Within HSE06 (relaxed in HSE06) + transition-state theory with r2SCAN prefactors, a-InGaZnO4 with interstitial H (168-atom model no. 5) (remark: a learned potential made the glass; the activation energy is too high, to judge by measurements) is found to have a log D0 (base 10, D0 in cm²/s) from the Arrhenius relation D = D0 exp(-Ea/kT), q = +1, 100 to 400 °C of -1.8.